compound	case	functional	remark	Voronoi spin population of the atom [electrons]
Si-I	Ca at an interstitial site, charge 0, spin 1, about C3v symmetry, nucleus: Si with 4 Si at 2.35 to 2.36 Å, 5.97 Å from the atom with the most spin, mean of 6 alike	r²SCAN on HSE06 geometries	probably depends on the cell's size	0.010